Simulation summary

According to DFT (r2SCAN), Rb₂MoOCl₅ [No. 107] (+1% biaxial strain in the (110) plane) has an atomic volume of 27.6 A^3/atom.
At the mBEEF level, C10H24P2O4 [C2/m] shows a m$_e$* of 2.10 m_e.
At the DFT (r2SCAN) level, ordered CaZn$_3$Si$_{0.5}$Ge$_{0.5}$ [No. 38] shows a near-Fermi-level density of states (DOS, window half-width ≈ 0.2 eV) of 0.253 states/eV per atom.
At the DFT (r2SCAN) level, PtBa$_3$O$_4$ [No. 167] shows a mass per unit volume of 7.310 g cm⁻³, a mean NN distance of 2.346 Å, a cell length a of 7.984 Å, a length of lattice vector c of 16.57 Å and an average distance from the Pt site to its 3 nearest neighbors of 2.008 Å.
According to DFT (LDA), CoPd$_2$Zr [No. 123] has an orbital moment of the most magnetic element of 0.048 μB.
At the MACE-MPA-0 (machine-learned potential) level, BiNa$_2$LaS$_4$ [No. 10] (remark: without LO-TO splitting) shows a highest optical phonon frequency at Γ of 254 1/cm.
According to HSE06+D3, TeAsI [No. 11] has a calculated E$_g$ (direct) of 1.345 eV, a G$_H$ of 7.83 GPa, an E$_{Hill}$ of 20.05 GPa, an energy relative to the P3m1 phase of -3.81 meV atom⁻¹ and a Poisson's ratio (Hill) of 0.281.
At the r2SCAN+D3(BJ) level, C$_4$H$_6$N$_4$O$_3$Se$_2$ [No. 2] ((100) plane strained biaxially by -1.6%) (remark: doubtful) shows a direction-averaged hole mass m$_h$ (harmonic mean) of 5.705 m_e.
According to HSE06+D3(BJ), C$_7$H$_{10}$NO$_5$P [No. 2] (remark: doubtful) has a direction-averaged hole mass m$_h$ (harmonic mean) of 2.581 m_e.
According to MS-B86bl, ZrPtSe$_3$Te [No. 6] (remark: doubtful: it includes the strain energy of another functional's geometry) has a ΔH$_f$ of -0.73 eV atom⁻¹.
At the PBE+U level, Ag$_3$GdCl$_6$ [No. 148] shows a largest local magnetic moment (spin contribution) of 6.850 μB.
At the DFT (r2SCAN) level, CrRhNi2 [F222] (-2.4% biaxial strain in the (001) plane) shows an atomic volume of 11.6 A^3/atom.